Computed values

The reaction As (second layer) + Ge (top layer) → As (top layer) + Ge (second layer) (direct exchange between the top two layers; the two bonded atoms swap places directly, with no adatom or vacancy to help) on clean germanium-terminated silicon (001) surface, 2×1 (cell cross-section 2.36 nm² parallel to the surface) was studied in RPBE//r²SCAN+rVV10 (remark: not checked against measurements), where its reaction energy (ΔE_rxn) equals -0.41 eV.